Computed values

crystal & space group & theory & result \\
\hline
Ti$_4$Zn$_3$Al$_2$ & C2/m & r²SCAN & E$_f$ -0.24 eV atom⁻¹ \\
Rb$_2$KHgF$_5$ & Immm & r2SCAN shifted to the HSE06 gap & photon energy at which the direct absorption coefficient reaches 1 μm⁻¹ 5.76 eV; calculated absorption onset relative to the band gap 1.68 eV; photon energy at which the direct absorption coefficient reaches 10 μm⁻¹ 5.93 eV; direct absorption coefficient at 589 nm 0.00 per μm; limiting efficiency of a 0.5-micrometre-thick solar cell based on the direct absorption spectrum 0.0 % \\
NiMn2O8 & P-3 & GW (G0W0 from r2SCAN) & calculated smallest direct band-gap energy E$_g$,dir 2.37 eV; bandgap calculated with spin–orbit coupling (SOC) 2.25 eV; QP weight at the VBM 0.66; renormalisation factor Z at the conduction-band minimum 0.65 \\
C$_{12}$H$_8$O$_4$ & C2/c & HSE06 & calculated smallest direct band-gap energy E$_g$,dir 3.11 eV; bandgap calculated with spin–orbit coupling (SOC) 2.98 eV \\